First-principles data

C (Fd-3m), in tension along [111], other stresses relaxed | r2SCAN meta-GGA (remark: this method missed its lab check) | theoretical tensile strength, taken at the first true-stress peak: 86.4 GPa | ideal strength to Young's modulus ratio: 0.070
Si(111), with one CH3 on each top Si atom | HSE06//r2SCAN+rVV10 (remark: a thin slab's edges, which may be those of its other face) | valence band maximum relative to vacuum: -4.22 eV | E$_C$ relative to E$_{vac}$: -2.56 eV
InGaZnO$_4$ in the amorphous phase, O atom (bonded to 1 In, 1 Ga and 2 Zn; 2.80 Å from the defect) at an O vacancy holding one H (charge -1; as H on metal; the missing O was bonded to 2 In and 1 Zn; nearest metals In at 2.0 Å, In at 2.1 Å, Zn at 2.4 Å, Ga at 2.8 Å and Ga at 2.9 Å) | HSE06 on r2SCAN geometries (remark: such values missed their lab check; a learned potential made the glass; metals trap two of the electrons, and in HSE06 such forms are almost never as stable as charge +1) | ¹⁷O quadrupole coupling constant (C_Q): 2.87 MHz
abstraction TiCl$_4$(g) + SiCl$_3$(g) → TiCl$_3$(g) + SiCl$_4$(g) | PW6B95-D3(BJ)//ωB97X-D3(BJ) (remark: the same calculation in ωB97M-V missed its lab check on activation energies) | enthalpy of the doublet transition state relative to the separated reactants at 298 K: -10.7 kJ/mol
CH$_3$CCH(ads) → CH$_3$CC(ads) + H(ads) on CoAl(110) with mixed Al/Co termination | rev-vdW-DF2 (remark: not checked against measurements) | ΔE$_{rxn}$ (species adsorbed separately): 0.12 eV
the gas-phase ion-pair formation e⁻ + MgH(vinyl) → MgH⁺ + C2H3⁻ + e⁻ | r2SCAN-D4//ωB97X-D3(BJ) (remark: not checked against measurements) | 0 K thermochemical threshold energy: 9.39 eV
t-phase ZrO$_2$ (P42/nmc) with 18.8% Fe (cation-site basis) and 4.69% compensating O vacancies (O-site basis), cell and ions relaxed to zero stress, single Zr$_{26}$Fe$_6$O$_{61}$ SQS cell | r2SCAN meta-GGA (remark: the same calculation in r2SCAN+rVV10 missed its lab check; the tetragonal cell is distorted, and is tetragonal only on average) | mean static k value at fixed strain: 36.6 | lowest principal low-frequency permittivity at constant strain, electronic plus ionic: 25.6 | intermediate principal component of the static permittivity tensor (clamped): 36.3 | largest principal static relative permittivity ε^S: 47.9
polar orthorhombic (Pca21) Hf0.5Zr0.5O2 with Al on 6.25% of the cation sites, Y on 6.25% of the cation sites and compensating vacancies on 3.12% of the O sites, stress-free, one quasi-random Hf14Zr14Al2Y2O62 cell | DFT-LDA (remark: not checked against measurements) | tr(ε$_∞$)/3: 5.15
reaction Ru(tmm)* → Ru(CH2C(CH)CH2)* + H* on Ru(10-11), tmm: trimethylenemethane | optB88-vdW//rev-vdW-DF2 (remark: this method puts whole depositions too far uphill) | ΔE$_{rxn}$ (species adsorbed separately): -0.16 eV
CH2C(O)CHC(CH2)O adsorbed on Rh(111) precovered with 4.0 N per nm², 1.01 nm² cell | r2SCAN+rVV10//rev-vdW-DF2 (remark: the same calculation in rev-vdW-DF2 missed its lab check on clean surfaces; the slab's lower magnetic state isn't used) | ΔE$_f$ (vs. CH$_4$(g), H$_2$O(g), H$_2$(g)): 5.07 eV | change in E$_{ads}$ with respect to the pristine surface (positive = less strongly bound): 0.31 eV
monoclinic (P21/c) ZrO2 with Gd on 6.25% of the cation sites and Nb on 6.25% of the cation sites, stress-free, one quasi-random Zr28Gd2Nb2O64 cell | r2SCAN+rVV10 | mean Bader charge on Gd atoms: 2.19 e | mean Bader charge on Zr atoms: 2.68 e | mean Bader charge on Nb atoms: 2.87 e | mean Bader charge on O atoms: -1.33 e
isolated B⁰–Pd⁰ atom pair, lowest-energy electronic solution found, interaction potential in units of the bare nucleus–nucleus Coulomb energy | scalar-relativistic r2SCAN (remark: not checked against measurements) | Coulomb screening factor for atoms 0.9 Å apart: 0.0138 | Coulomb screening factor for atoms 1 Å apart: 0.00834 | Coulomb screening factor for atoms 1.1 Å apart: 0.00469 | Coulomb screening factor for atoms 1.2 Å apart: 0.00223 | Coulomb screening factor for atoms 1.3 Å apart: 0.000542 | Coulomb screening factor for atoms 1.4 Å apart: -0.000617